Computed values

the transition state for diffusion of H into the Mo(111) surface (the most weakly bound atom of an adsorbed layer of 15.5 H atoms/nm² (8 per cell), with the others left on the surface, between its most stable site up to 2.15 Å deep and that 2.15 to 4.3 Å deep) was studied in rev-vdW-DF2 (remark: the saddle leads to a state with another adatom moved), where its frozen-host vibration frequency of the hydrogen atom for the softer of its two modes transverse to the path equals 1251 cm^-1 and its wavenumber ν̃ of the higher of two localised H modes across the path in a static lattice equals 2025 cm^-1.
An O atom (bonded to 1 In and 2 Ga; 3.21 Å from the defect) at interstitial H (charge -1; as a hydroxyl; nearest metals Ga at 2.4 Å, Zn at 2.5 Å, In at 2.6 Å, In at 2.8 Å and In at 2.9 Å) in amorphous In-Ga-Zn oxide (In:Ga:Zn = 3:1:1) was studied in r2SCAN (remark: not checked against measurements; a learned potential made the glass; it may ionize in a larger cell; metals trap two of the electrons, and in HSE06 such forms are almost never as stable as charge +1; includes a lasting rearrangement of the glass; without the cell's charged background, about 0.2 eV higher per unit of positive charge; with the core hole its sign may differ), where its initial-state O 1s core-level shift (CLS) from the mean O binding energy in the defect-free film equals 0.23 eV and its initial-state contribution to the O 1s binding energy shift, referenced to the same atom with no defect present equals 0.03 eV.
diffusion of the interstitial Al along the Σ3 (111)[1-10] symmetric tilt grain boundary in rock-salt TiN was studied in r2SCAN (remark: not checked against measurements), where its defect formation energy at the boundary minus that of the same defect in bulk TiN equals -0.22 eV.
Within r2SCAN on HSE06 geometries, Pt at the Al position (Pt_{Al}) in aluminum nitride (charge -2, spin 1/2, about C1 symmetry, nucleus: Al with 4 N at 1.82 to 1.90 Å, 3.02 Å from the atom with the most spin) is found to have an aluminum-27 nuclear quadrupole coupling eQV_zz/h of -4.78 MHz and a Voronoi atomic spin population ρ of 0.010 electrons.
SiGe (space group F-43m) doped with 3.7×10²⁰ cm⁻³ Zn occupying 1.56% of the Si sublattice (non-SOC calculation, ordered alloy host at its undoped r2SCAN lattice constants, periodic neutral impurity array) was studied in LAK on r2SCAN geometries (remark: the same calculation in HSE06 missed its lab check), where its theoretical Eg(doped) − Eg(undoped), taken between host-like band edges equals -0.176 eV.
Within HSE06 on r2SCAN geometries, an O atom (bonded to 1 In, 2 Ga and 1 Zn; 3.80 Å from the defect) at interstitial H (charge +1; as a hydroxyl; nearest metals Ga at 2.2 Å, Ga at 2.4 Å, Zn at 2.5 Å, In at 3.0 Å and In at 3.0 Å) in amorphous In-Ga-Zn oxide (In:Ga:Zn = 3:2:1) (remark: such values missed their lab check; a learned potential made the glass) is found to have a nuclear quadrupole coupling constant C_Q of ¹⁷O of 1.19 MHz.
Within r2SCAN, an oxygen–zirconium divacancy (V_{O}–V_{Zr}) in HZO (Pc) (O site, 1 Hf + 2 Zr neighbours at a mean 2.11 Å, net moment 1 μB at charge +1 and 0 μB at charge 0, metastable form at charge +1) (remark: such barriers missed their lab check, and real ones can be far lower) is found to have a classical e⁻ capture barrier (CCD curve crossing, q_initial = +1) of 1.57 eV.
a Si dangling bond (backed by two C and one O) near the interface of SiO2 on 3C-SiC(001) (0.8 Å into the 3C-SiC from interface 1) was studied in r2SCAN (remark: one site in one model; one charge is only metastable; the same calculation in HSE06 failed its lab check), where its transition level above valence band of 3C-SiC (0/-1) equals 2.30 eV.